Crystal  Space group  Method  Remark  Mixing energy relative to AgBiSCl2 and AgBiTeCl2 in the Cmcm structure [meV atom⁻¹]
Ag2Bi2Cl4STe  Amm2, orthorhombic  revPBE+D3(BJ)  doubtful: it includes the strain energy of another functional's geometry  -3.143